First-principles data

Crystal  Space group  System  Theory  Remark  Result
FrNa2Li2CuP2  C2/m, No. 12  -  BEEF-vdW  doubtful: it includes the strain energy of another functional's geometry  mixing energy relative to FrNa2Cu3P2 and FrNa2Li3P2 in the R-3m structure -25.72 meV atom⁻¹
PdNb2TeSe5  Cm, No. 8  -  HISS  doubtful: it includes the strain energy of another functional's geometry  mixing energy relative to PdNb2Se6 and PdNb2Te6 in the C2/m structure -5.759 meV atom⁻¹
Ag6InAu  P4/mmm, No. 123  -  PBEsol  -  V/N 17.2 Å³/atom
ZrGa2Al3(001) slab  C2/c, No. 15  3.9 Å thin film  HSE06  -  computed band-gap energy 0.00 eV
Tl4InI5  -  (010) thin film, ca. 10 Å thick, outermost indium exchanged for silver  PBEsol  -  E_vac − E_VBM 5.12 eV
NaGeP(11-20) slab  P63mc, No. 186  10.9 Å thin film  SevenNet-l3i5 (machine-learned potential)  -  E_surf 0.46 J/m²
VMnAl2(110) slab  F-43m, No. 216  12.4 Å thin film  HSE06  doubtful: it includes the strain energy of another functional's geometry  E_surf -1.64 J/m²
IrAl3  P63/mmc  Pt substituting for Ir, 25% Pt  WC  -  density of states N(E) averaged over approximately E_F ± 0.4 eV 0.221 states/eV per atom